{"formula": "N at the asymmetric 60° grain boundary (-9 3 4)/(-5 -1 20) in C11b MoSi2", "case": "lowest arrangement found, 3.32 solute atoms per nm²", "xc": "GGA-PBEsol", "remark": "not checked against measurements; the solute changed the boundary's structure", "avg. per-solute segregation energy (ref. ground-state site in bulk MoSi2, negative = attractive) [eV]": -3.12}
{"formula": "an isolated pair of neutral Na atoms", "case": "lowest electronic state found, relative to the separate atoms", "xc": "scalar-relativistic PBE0", "remark": "not checked against measurements", "pair potential V(r) at r = 2.4 Å [eV]": -0.294, "pair potential V(r) at r = 2.6 Å [eV]": -0.509}
{"formula": "TaC", "sg": "Fm-3m", "case": "Ru migration by the interstitial mechanism", "xc": "PBEsol on r2SCAN geometries", "remark": "not checked against measurements", "3D migration barrier [eV]": 1.12, "E_sol of Ru at the highest saddle point (μ_Ru = E_bulk) [eV]": 10.23}
{"formula": "the Σ27 (115)[1-10] symmetric tilt grain boundary in bcc W", "xc": "LAK + Landauer transport", "remark": "the same calculation in r2SCAN missed its lab check", "RA [fΩ m²]": 1.41, "⟨R⟩, average electron reflection probability [%]": 52.1, "conductance per area from the Landauer formula [×10¹⁵ S/m²]": 0.3682}
{"formula": "SiH3(NiPr2) adsorption complex on OH-covered amorphous Al2O3, with 7.2 OH groups/nm²", "case": "molecular adsorption, coverage 0.90 nm⁻²", "xc": "r2SCAN+rVV10", "remark": "not checked against measurements; one small patch, and a learned potential made the glass; the surface is metastable, as it has a lower form", "adsorption energy, defined as E(adsorbate/surface) − E(surface) − E(free adsorbate) [eV]": -0.96}
{"formula": "clean copper (111) surface", "case": "reaction Ru(EtCp)2 → C14H17Ru* + H* (by C-H scission; Ru(EtCp)2 = bis(ethylcyclopentadienyl)ruthenium) at a full inhibitor layer of ethanol (bound by EtOH → C2H5O* + ½ H2; 4.7 per nm²), 10 Pa gas pressure, 1.48 nm² cell", "xc": "transition-state theory on optB88-vdW//r2SCAN+rVV10", "remark": "not checked against measurements; an unconfirmed saddle; the inhibitors move aside, over an unknown barrier; with estimated vibrations", "activation energy of the reaction from the adsorbed state, from the local Arrhenius slope at 250 °C [eV]": 1.61, "log10 of the first-order rate constant for reaction of the adsorbed species, in s⁻¹, at 250 °C": -1.7, "common logarithm of the rate coefficient for the reverse process (per second) at 250 °C": 6.3, "log10 of the reaction probability at 250 °C": -13.8}
{"formula": "a rearranged form of bare β-Si3N4(0001), after replacing 2 N by 3 O at 4.0 places per nm²", "case": "1.50 nm² cell", "xc": "HSE06//r2SCAN+rVV10", "remark": "a rebuilt layer, which a real surface needn't reach", "valence band maximum of the slab's upper half relative to vacuum [eV]": -7.58, "vacuum-referenced CBM projected on the upper half of the slab [eV]": -1.98}
{"formula": "Cu2O(100) with 5.6 bridging OH per nm² (a model of copper's native oxide)", "case": "reaction Ru(EtCp)2 → C14H17Ru* + H* (by C-H scission, and then H2O leaves to the gas; Ru(EtCp)2 = bis(ethylcyclopentadienyl)ruthenium) at a full inhibitor layer of (dimethylamino)trimethylsilane (bound by SiMe3(NMe2) + H* → SiC3H9* + C2H7N; 2.8 per nm²), less one molecule per cell,, 1.43 nm² cell", "xc": "HSE06-D3(BJ)//r2SCAN+rVV10", "remark": "not checked against measurements; from a constrained structure, not a true saddle; the highest top is that of the by-product's leaving; the true top may be higher", "transition-state energy referenced to the reactants at infinite separation [eV]": 1.02, "activation barrier relative to the adsorbed state [eV]": 1.99, "energy of an earlier top, at which the bonds change (relative to the separated reactants) [eV]": 0.68}
{"formula": "reaction Ti(CH3CH(CH3)O)* + H* → Ti* + CH3CH(CH3)OH* on Si-terminated C49-TiSi2(021) (axes a < c < b)", "xc": "optB88-vdW//rev-vdW-DF2", "remark": "the same calculation in rev-vdW-DF2 missed its lab check; only an estimate, as no saddle converged", "reaction barrier referenced to the separately adsorbed reactants [eV]": 2.24}
{"formula": "N-doped amorphous In-Ga-O (one N_O, In:Ga = 1:2)", "case": "O site originally coordinated by three Ga at 1.93, 1.95 and 1.97 Å and one In at 2.15 Å", "xc": "r²SCAN", "remark": "a learned potential made the glass; not checked against measurements, and a related check on crystals missed; a single hole may be bound too weakly; one site in one model; may include the glass's own relaxation; includes a lasting rearrangement of the glass", "Ec − ε(0/+) [eV]": 0.78, "Ec − ε(−/0) [eV]": 0.36, "ε(0/+) − Ev [eV]": 1.09, "ε(−/0) − Ev [eV]": 1.50}
{"formula": "gas-phase abstraction Ir(MeCp)(cod) + OH → Ir(cyclo[C(CH2)CHCHCHCH])(cod) + H2O", "case": "cod: 1,5-cyclooctadiene", "xc": "ωB97M-V//ωB97X-D3(BJ)", "remark": "this method missed its lab check on activation energies", "activation enthalpy ΔH‡ at 298 K for the doublet pathway from isolated reactants [kJ mol⁻¹]": -15.1}
{"formula": "amorphous HfO2 surface with an OH density of 6.7 nm⁻²", "case": "reaction O-H* + HfCp2Me2 → O-Hf(C5H5)2Me* + CH4 (HfCp2Me2 = bis(cyclopentadienyl)dimethylhafnium) at a full inhibitor layer of aniline (bound by aniline + OH* → C6H6N* + H2O; 4.2 per nm²), less one molecule per cell,, 10 Pa gas pressure, 1.19 nm² cell", "xc": "transition-state theory on r2SCAN+rVV10", "remark": "not checked against measurements; one patch of a glass that a learned potential made; with estimated vibrations", "log10 of the frequency factor for reaction of the adsorbed molecule in s⁻¹ at 250 °C": 11.3, "log10 of the first-order rate constant for reaction of the adsorbed species, in s⁻¹, at 250 °C": -8.7}
{"formula": "the gas-phase dissociative electron attachment e⁻ + FeBr2(CO) → FeBr(CO)⁻ + Br", "xc": "ωB97M-V//ωB97X-D3(BJ)", "remark": "not checked against measurements; spin-contaminated", "Eth (thermochemical, 0 K) [eV]": 1.57}
{"formula": "Si (silicon)", "case": "substitutional S atom (S_Si), defect charge +1, spin magnetic moment 1 μB", "xc": "HSE06", "remark": "from a small supercell, whose images affect the defect strongly", "d(S–Si) for the 3 closest Si atoms [Å]": 2.43, "radial force constant kr between S and each of its 3 nearest Si neighbours [eV/Å²]": 0.5, "S–Si distance (4th nearest Si atom) [Å]": 2.44, "spring constant along the line from sulfur to the 4th closest silicon atom [eV/Å²]": 1.9}
{"formula": "adsorbed SiH2Cl2 on a bare monoclinic ZrO2 (-111) surface", "case": "molecular adsorption, coverage 0.75 nm⁻²", "xc": "r2SCAN+rVV10", "remark": "not checked against measurements; at best metastable, as a reacted form is lower in r2SCAN+rVV10", "adsorption energy, defined as E(adsorbate/surface) − E(surface) − E(free adsorbate) [eV]": -1.53}
{"formula": "amorphous SiO2 surface with an OH density of 4.1 nm⁻²", "case": "reaction Ru(chd)(CO)3 → Ru(chd)(CO)2* + CO (Ru(chd)(CO)3 = tricarbonyl(1,3-cyclohexadiene)ruthenium) at a full inhibitor layer of (dimethylamino)trimethylsilane (bound by SiMe3(NMe2) + H* → SiC3H9* + C2H7N; 2.8 per nm²), less one molecule per cell,, 10 Pa gas pressure, 1.45 nm² cell", "xc": "transition-state theory on HSE06-D3(BJ)//r2SCAN+rVV10", "remark": "not checked against measurements; a product has no bond to the surface, and might desorb; one patch of a glass that a learned potential made; the slab has a lower form; with estimated vibrations", "common logarithm of the rate coefficient for the reverse process (per second) at 250 °C": 11.2, "Ea for desorption of the gaseous product (Arrhenius, 250 °C) [eV]": 0.19, "log10(k_des/s⁻¹) of the gaseous product at 250 °C": 11.6}